r²SCAN with spin–orbit coupling gives Y₂Co₂In [No. 71] an orbital moments (spins along c, Y) of -0.012 μB and an orbital moments (spins along a, Y) of -0.009 μB. DFT-r2SCAN predicts that 197Au Mössbauer spectroscopy of CuAg₄Au₄ [No. 139] has a quadrupole splitting (Au) of 0.41 mm/s, a field gradient Vzz (Au) of 3.91 ×10²¹ V/m² and a field gradient's asymmetry (Au) of 0.07. r²SCAN with spin–orbit coupling predicts that InTaO₃ [No. 12] has a undoped Seebeck coefficient with scattering by density of states (900 K) of -926 μV/K. DFT-r2SCAN gives CuPtIrS₄ [No. 74] a field gradient's asymmetry (Cu) of 0.57, a field gradient Vzz (Ir) of -12.4 ×10²¹ V/m² and a field gradient's asymmetry (Ir) of 0.20. DFT-HSE06 gives a random alloy of CuGa0.75B0.25Se2 [I-42d] a calculated gap bowing of 0.91 eV. DFT-r2SCAN predicts that EuPtGe [No. 198] has a field gradient Vzz (Pt) of 29.0 ×10²¹ V/m² and a field gradient's asymmetry (Pt) of 0.00. DFT-r2SCAN gives the 193Ir Mössbauer spectrum of InIrO4 [P21/c] a quadrupole splitting (Ir) of 5.21 mm/s, a field gradient Vzz (Ir) of 30.9 ×10²¹ V/m² and a field gradient's asymmetry (Ir) of 0.76. DFT-r2SCAN predicts that Sr2YAg [P4mm] has a nearest neighbours (Y–Ag) of 3.05 Å, a nearest neighbours (Sr–Ag) of 3.49 Å and a nearest neighbours (Sr–Sr) of 3.83 Å. r²SCAN with HSE06 band edges predicts that the AlGaN₂ (0001)–HfMo₂ interface (remark: this method failed its lab check) has an electron barrier of 1.17 eV and a hole barrier of 3.02 eV. r²SCAN with spin–orbit coupling gives Mn₂PtSe₆ [No. 12] an orbital moments (spins along [302], Mn) of 0.031 μB. r²SCAN with spin–orbit coupling gives MnRuIrSi [No. 216] an orbital moments (spins along [1 −1 1], Mn) of 0.045 μB and an orbital moments (spins along [110], Mn) of 0.047 μB. r²SCAN with spin–orbit coupling predicts that Y₂CoAu [No. 123] has a magnetic anisotropy constant of -1.00 MJ/m³ and a magnetic anisotropy energy of -0.53 meV per magnetic atom. r²SCAN with spin–orbit coupling predicts that conduction electrons in K₂Ag₄S₃ [No. 12] (remark: The undoped crystal's own electrons and holes change the coefficient by 10 μV/K or more up to 10¹⁸ per cm³ at 600 K and up to 10¹⁹ at 900 K, and the second set's often at heavier doping and lower temperature too. Those values hang on the gap, and on giving electrons and holes the same relaxation time. r2SCAN usually makes a gap too narrow. HSE06 gives these bands a gap of 0.88 eV) has a Seebeck coefficient at 300 K (doping 1e+21 per cm³) of -5 μV/K. DFT-HSE06 gives the Vac_Ti defect in Ti₂SnO₆ [No. 162] (remark: further charges may be stable) a transition level above valence band (+2/+1) of 0.18 eV and a transition level below conduction band (+2/+1) of 3.29 eV. r²SCAN with spin–orbit coupling gives MgBr₂ [No. 166] a valence split off energy of 0.55 eV. r²SCAN+rVV10 predicts that the 193Ir Mössbauer spectrum of BaSrIrSi [R3m] has a quadrupole splitting (Ir) of 3.46 mm/s, a field gradient Vzz (Ir) of 22.4 ×10²¹ V/m² and a field gradient's asymmetry (Ir) of 0.00. r²SCAN with spin–orbit coupling gives holes in Na2C2O4 [P21/c] (remark: The holes are so heavy that they may hop rather than move in bands, which the calculation assumes) a highest power factor over relaxation time (600 K) of 22 ×10¹⁰ W/(m K² s) and a highest power factor over relaxation time (900 K) of 19 ×10¹⁰ W/(m K² s). r²SCAN+rVV10 predicts that Pr₆RhBr₁₀ [No. 2] has a net moment without 4f moments of 0.00 μB per formula unit. DFT-r2SCAN gives moganite-type AlPO₄ (at 600 K) a frequency below which heat is carried (90%) of 327 cm-1. r²SCAN with spin–orbit coupling predicts that conduction electrons in Ca₄SiN₄ [No. 14] has a Seebeck coefficient at 900 K (doping 1e+21 per cm³) of -51 μV/K. r²SCAN with spin–orbit coupling predicts that NaGdF₄ [No. 141] has a magnetic anisotropy constant of 0.027 MJ/m³ and a magnetic anisotropy energy of 0.014 meV per magnetic atom. r²SCAN with spin–orbit coupling predicts that Cr₂MnCo [No. 47] has a magnetic anisotropy constant of 0.18 MJ/m³, a magnetic anisotropy energy of 0.014 meV per magnetic atom, a magnetic anisotropy field of 0.48 T, a magnetic hardness parameter of 0.50 and a bound on the energy product of 184 kJ/m³. HSE06 with spin–orbit coupling predicts that FeAs₄ [No. 12] has a undoped conductivity over relaxation time (third, 300 K) of 2e-06 ×10¹⁸ per Ω m s, a undoped conductivity over relaxation time (third, 600 K) of 0.0037 ×10¹⁸ per Ω m s and a undoped conductivity over relaxation time (third, 900 K) of 0.060 ×10¹⁸ per Ω m s. DFT-r2SCAN gives 193Ir Mössbauer spectroscopy of Ti₂Fe₂RhIrAl₂ [No. 115] a quadrupole splitting (Ir) of -0.12 mm/s, a field gradient Vzz (Ir) of -0.80 ×10²¹ V/m² and a field gradient's asymmetry (Ir) of 0.00. DFT-r2SCAN gives Co₂NiIrAl₄ [No. 166] a field gradient Vzz (Ir) of 1.73 ×10²¹ V/m², a field gradient's asymmetry (Ir) of 0.25, a quadrupole coupling size (Ir) of 34.2 MHz and a highest NQR line (Ir) of 17.3 MHz. DFT-r2SCAN predicts that Zr₃CoNiPtAl₃ [No. 174] has a field gradient Vzz (Pt) of 45.7 ×10²¹ V/m² and a field gradient's asymmetry (Pt) of 0.00. r²SCAN with spin–orbit coupling predicts that CaCo2Ga [P63/mmc] has an orbital moments (spins along c, Ga) of -0.005 μB and an orbital moments (spins along a, Ga) of 0.006 μB. DFT-r2SCAN gives FeRh₂Pt₅ [No. 69] a field gradient's asymmetry (Rh) of 0.22. DFT-r2SCAN predicts that Mn₃TiO₆ [No. 1] has a Curie Weiss temperature of 20 K. HSE06 with spin–orbit coupling predicts that p-type carriers in RbCu₂Br₃ [No. 63] (remark: The holes are so heavy that they may hop rather than move in bands, which the calculation assumes) has a Seebeck coefficient at 600 K (doping 1e+18 per cm³) of 808 μV/K, a Seebeck coefficient at 600 K (doping 1e+19 per cm³) of 610 μV/K, a Seebeck coefficient at 600 K (doping 1e+20 per cm³) of 412 μV/K and a Seebeck coefficient at 600 K (doping 1e+21 per cm³) of 218 μV/K. DFT-r2SCAN predicts that a disordered solid solution of Gd₀.₁₂₅Y₀.₈₇₅TaO₄ [No. 15] has a net spin moment of 0.00 μB/atom. HSE06 with spin–orbit coupling predicts that conduction electrons in Ir₂ZnB₂ [No. 139] has a Seebeck coefficient at 900 K (doping 1e+18 per cm³) of 19 μV/K, a Seebeck coefficient at 900 K (doping 1e+19 per cm³) of 19 μV/K, a Seebeck coefficient at 900 K (doping 1e+20 per cm³) of 15 μV/K and a Seebeck coefficient at 900 K (doping 1e+21 per cm³) of -22 μV/K.